Calculated properties

Task: estimate the r2SCAN result for an O atom (bonded to 2 In and 1 Zn; 2.38 Å from the defect) at an O vacancy holding one H (charge -1; as H on metal; the missing O was bonded to 3 In and 1 Zn; nearest metals Zn at 2.1 Å, In at 2.3 Å, In at 2.5 Å, In at 2.5 Å and In at 2.8 Å) in InGaZnO4 (amorphous, low density, 5.53 g/cm³) (remark: not checked against measurements; a learned potential made the glass; it may ionize in a larger cell; metals trap two of the electrons, and in HSE06 such forms are almost never as stable as charge +1; without the cell's charged background, about 0.2 eV higher per unit of positive charge; with the core hole its sign may differ).
Answer: initial-state contribution to the O 1s binding energy shift from the average over O atoms in the defect-free film -0.48 eV and change in the atom's initial-state O 1s binding energy on introducing the defect -0.27 eV

Q: What does r2SCAN give for an O atom (bonded to 2 In and 2 Ga; 3.15 Å from the defect) at interstitial H (charge -1; as a hydroxyl; nearest metals Ga at 2.6 Å, In at 2.7 Å, Ga at 2.8 Å, Ga at 2.9 Å and Ga at 3.2 Å) in amorphous In-Ga mixed oxide with a molar In-to-Ga ratio of 1:5 (remark: not checked against measurements; a learned potential made the glass; metals trap two of the electrons, and in HSE06 such forms are almost never as stable as charge +1; includes a lasting rearrangement of the glass; without the cell's charged background, about 0.2 eV higher per unit of positive charge; with the core hole its sign may differ)?
A: The initial-state contribution to the O 1s binding energy shift from the average over O atoms in the defect-free film is 0.91 eV and the change in the atom's initial-state O 1s binding energy on introducing the defect is 0.59 eV.